Computed values

With r²SCAN, we obtain for Ti3SnO8 [#71] a lightest principal electron mass of 0.73 m_0, an effective electron mass mn* in the direction of largest mass of 5.96 m_0, an interband spacing to the next-higher band at the electron band edge of 0.57 eV, a smallest vertical gap to the next band up among states near the conduction band edge of 0.15 eV, an energy separation between the CBM and the opposite-spin conduction band edge of 0.00 eV and a mh* along the lightest direction of 1.63 m_0.
With r2SCAN+U, we obtain for Co7SnB16O32 [#5] a lightest principal electron mass of 16.09 m_0, an interband spacing to the next-higher band at the electron band edge of 0.16 eV, a smallest vertical gap to the next band up among states near the conduction band edge of 0.08 eV, an energy separation between the CBM and the opposite-spin conduction band edge of 0.24 eV, a mh* along the lightest direction of 3.97 m_0 and a hole effective mass in the heaviest direction of 33.34 m_0.
With r²SCAN, we obtain for barium antimonate [#162] a lightest principal electron mass of 0.40 m_0, an effective electron mass mn* in the direction of largest mass of 0.61 m_0, an interband spacing to the next-higher band at the electron band edge of 2.80 eV, a smallest vertical gap to the next band up among states near the conduction band edge of 2.69 eV, an energy separation between the CBM and the opposite-spin conduction band edge of 0.00 eV and a mh* along the lightest direction of 3.24 m_0.
With r2SCAN+U, we obtain for Mn4Ta2O9 [#165] a lightest principal electron mass of 1.13 m_0, an effective electron mass mn* in the direction of largest mass of 1.28 m_0, an interband spacing to the next-higher band at the electron band edge of 0.50 eV, a smallest vertical gap to the next band up among states near the conduction band edge of 0.16 eV, an energy separation between the CBM and the opposite-spin conduction band edge of 0.00 eV and a mh* along the lightest direction of 5.17 m_0.
Calculations on double perovskite Sr2NiUO6 with r2SCAN+U+rVV10 (remark: or more) yield a lightest principal electron mass of 50.00 m_0 and an effective electron mass mn* in the direction of largest mass of 50 m_0.
With r2SCAN+rVV10, we obtain for YAg3Te3 [#148] a lightest principal electron mass of 0.19 m_0, an effective electron mass mn* in the direction of largest mass of 0.70 m_0, an interband spacing to the next-higher band at the electron band edge of 0.64 eV, a smallest vertical gap to the next band up among states near the conduction band edge of 0.42 eV, an energy separation between the CBM and the opposite-spin conduction band edge of 0.00 eV and a mh* along the lightest direction of 0.36 m_0.